{"formula": "vdW bilayer of In2S3 with α-In2Se3-type layers stacked AcBbA BcCaB and their four-coordinate sides in contact", "case": "under a vertical pressure of 1 GPa, sites lettered from the bottom, anions in capitals", "xc": "HSE06 on r²SCAN+rVV10 geometries", "remark": "not checked against measurements; a layer's own planes slip at some shifts, so it may keep its form only by symmetry", "valence band edge position EV relative to E_vac above the slab (at 0.25 of the path from Γ to M) [eV]": -7.733, "VBM weight on layer 1 from the bottom [%]": 100, "VBM weight on layer 2 from the bottom [%]": 0.00, "CBM energy at the Γ point referenced to the top-surface vacuum level [eV]": -5.887, "CBM weight on layer 1 from the bottom [%]": 47, "CBM weight on layer 2 from the bottom [%]": 53}
{"formula": "a shorted capacitor of tetragonal (P4mm) PbZr0.5Ti0.5O3 (001) between Ir-ended IrAl(001) electrodes", "case": "17 cation planes thick, ending in PbO, ordered alloy, CsCl-type IrAl strained to fit the film, abrupt single-domain model", "xc": "PBEsol with a finer k-mesh on r²SCAN+rVV10 geometries", "remark": "the same calculation in r2SCAN+rVV10 missed its lab check; the electrode is strained by up to 5.7%; includes any change in the interface's bonding", "change in electron Schottky barrier height on polarization reversal (P away from minus toward the electrode) [eV]": -0.05}
{"formula": "the reaction AlCl3* → AlCl2* + Cl* on Al/Sc-terminated Al3Sc(111) precovered with 7.7 Br per nm²", "case": "1.16 nm² cell", "xc": "RPBE//rev-vdW-DF2", "remark": "the saddle has no imaginary mode on a rigid slab", "activation energy from the adsorbed reactant [eV]": 2.27, "saddle-point energy with respect to the gaseous reactant [eV]": 2.35}
{"formula": "a-InGaZnO (In:Ga:Zn = 1:2:1)", "case": "Ga atom (with a share of the trapped electrons; neighbours O at 1.87, 1.88 and 1.88 Å; nearest metal Ga at 2.40 Å; 2.48 Å from the defect) at an O vacancy holding one H (charge -1; as H on metal; the missing O was bonded to 1 In and 2 Ga; nearest metals Ga at 1.7 Å, Ga at 2.1 Å, Ga at 2.5 Å, In at 3.2 Å and In at 3.4 Å)", "xc": "LAK on r²SCAN geometries", "remark": "such values missed their lab check; a learned potential made the glass; metals trap two of the electrons, and in HSE06 such forms are almost never as stable as charge +1; includes a lasting rearrangement of the glass", "NQCC C_Q for Ga-71 [MHz]": -15.5, "ηQ": 0.68}
{"formula": "hydroxylated monoclinic HfO2(-111) surface (2.3 terminal OH/nm², 2.3 bridging OH/nm²)", "case": "Si atom (bonded to 2 H and 2 N, and to O of the surface) of intact adsorbed SiH2(NEt2)2, coverage 0.57 per nm²", "xc": "PBEsol ΔSCF on r²SCAN+rVV10 geometries", "remark": "not checked against measurements", "Si 2p3/2 XPS binding-energy shift referenced to Si bonded to 2 H and 2 N in gaseous H2Si[N(C2H5)2]2 [eV]": -0.45}
{"formula": "gaseous Ta(OEt)4", "case": "name: tetraethoxotantalum", "xc": "G0W0@ωB97X-D3(BJ)//ωB97X-D3(BJ)", "remark": "not checked against measurements", "BE of occupied level 19 (levels counted from the highest, degeneracies grouped) [eV]": 30.3}
{"formula": "amorphous Ga-Zn oxide (Ga:Zn = 1:5)", "case": "19 non-hydroxyl O atoms (those within 4 Å of the defect) at an O vacancy holding two H (charge +2; as one H on metal and a hydroxyl; the missing O was bonded to 1 Ga and 3 Zn; nearest metals Ga at 1.7 Å, Zn at 2.1 Å, Zn at 2.1 Å, Zn at 2.3 Å and Zn at 3.4 Å)", "xc": "DFT-r2SCAN", "remark": "not checked against measurements; a learned potential made the glass; without the cell's charged background, about 0.2 eV higher per unit of positive charge", "mean O 1s binding energy shift in the initial-state approximation, relative to the same atoms without the defect [eV]": 0.18}
{"formula": "gas-phase ion-pair formation e⁻ + Mg(NH2)(NHtBu) → Mg(NH2)⁻ + NHtBu⁺ (rearranged) + e⁻", "xc": "ωB97M-V//ωB97X-D3(BJ)", "remark": "not checked against measurements", "0 K thermochemical threshold energy [eV]": 7.23}